Task: estimate the r2SCAN+rVV10 result for ReMo$_{2}$Te$_{6}$ [C2/m, #12].
Answer: formation energy -0.07 eV per atom

Q: What does HSE06 hybrid DFT give for AgAuNiBi [P3m1, #156]?
A: The formation energy is 0.30 eV per atom.

Task: estimate the DFT (PBEsol) result for RuNiPtTi [F$\bar{4}$3m, #216].
Answer: formation energy -0.23 eV per atom

Task: estimate the DFT (PBEsol) result for Pd$_{3}$Sn$_{4}$ [R$\bar{3}$m, #166].
Answer: formation energy -0.49 eV per atom

Task: estimate the RPA@PBEsol result for ZrMo2Mn [F-43m] (remark: doubtful: it includes the strain energy of another functional's geometry).
Answer: formation energy 0.00 eV per atom

Q: What does WC give for NiAgCu$_{2}$In$_{2}$ [P3m1, #156]?
A: The formation energy is 0.02 eV per atom.

Q: What does MACE-MPA-0 (machine-learned potential) give for Ga4Fe4C [I4/mmm]?
A: The formation energy is 0.23 eV per atom.

Q: What does SevenNet-l3i5+D3(BJ) (machine-learned potential) give for YLuO$_{3}$ [R$\bar{3}$c, #167]?
A: The formation energy is -3.55 eV per atom.

Q: What does rMS-RPBEl give for Zr$_{4}$SiN$_{5}$ [R$\bar{3}$m, #166]?
A: The formation energy is -1.16 eV per atom.

Q: What does SOGGA11 give for Mo$_{2}$Ir$_{3}$Au$_{3}$ [Pmmn, #59] (remark: doubtful: it includes the strain energy of another functional's geometry)?
A: The formation energy is 0.02 eV per atom.

Q: What does DFT (PBEsol) give for Zr$_{2}$Ni$_{4}$ZnAl [P$\bar{3}$m1, #164]?
A: The formation energy is -0.54 eV per atom.

Task: estimate the r2SCAN meta-GGA result for Sr$_{3}$TiGeO$_{7}$ [I4mm, #107].
Answer: formation energy -2.99 eV per atom

Q: What does r2SCAN meta-GGA give for Zr$_{4}$Ir$_{3}$RhPt$_{4}$Zn$_{4}$ [P$\bar{4}$3m, #215]?
A: The formation energy is -0.81 eV per atom.

Q: What does r2SCAN+rVV10 give for HfZr$_{3}$Mo$_{2}$Ge$_{4}$ [Amm2, #38] (remark: doubtful: it includes the strain energy of another functional's geometry)?
A: The formation energy is -0.74 eV per atom.

Task: estimate the SevenNet-0+D3(BJ) (machine-learned potential) result for C26H10N4S4 [P-1].
Answer: formation energy 0.11 eV per atom

Q: What does MACE-MPA-0 (machine-learned potential) give for BaNiCu$_{2}$ [R3m, #160]?
A: The formation energy is -0.03 eV per atom.